{"compound": "(10-11) hexagonal NbSnSe2 surface", "space_group": "P63/mmc, no. 194", "system": "half a layer of Se termination above Sn and, on the other side, half a layer of Se termination above Se and Nb", "method": "r²SCAN", "mean surface energy γ [J/m²]": 0.70, "tensile surface stress averaged over both faces and all in-plane directions [N/m]": 0.2}